Computed values

compound & system & functional & remark & transition level above valence band of monoclinic HfO2 (+3/+2) [eV] & transition level above valence band of monoclinic HfO2 (+2/+1) [eV] & transition level above valence band of monoclinic HfO2 (+1/-1) [eV] \\
\hline
near-interface V_O–N defect in the m-HfO$_{2}$(001)/a-SiO$_{2}$ stack & 5.9 Å from interface 1 in m-HfO$_{2}$ & TASK & one site in one model; the same calculation in HSE06 missed its lab check & 0.87 & 0.98 & 1.36 \\